Calculated properties

Compound & Symmetry & Method & Lowest zone-centre optic mode frequency (negative when imaginary) [1/cm] \\
\hline
tetragonal MgLu2O4 & I4/mmm, no. 139 & MACE-MPA-0 (machine-learned potential) & -134.5 \\